formula & case & method & remark & impurity segregation energy at its preferred segregation site, relative to its preferred site in bulk ruthenium (negative if bound) [eV] \\
\hline
Cl at the (11-23)[1-100] symmetric tilt grain boundary in hcp Ru & 1.21 solute atoms per nm² & r2SCAN & this method missed its lab check & -2.21 \\